Simulation summary

half-Heusler MgAuSn(111) surface, terminated by Sn over Au and, on the other side, terminated by Mg over Au | r2SCAN | mean E_surf: 0.85 J/m2 | average isotropic surface stress (positive = tensile): -0.7 N/m
L12 TaRh₃(100) surface (Pm3̄m), terminated by a half layer of Rh over TaRh | r2SCAN | surface formation energy: 3.06 J/m2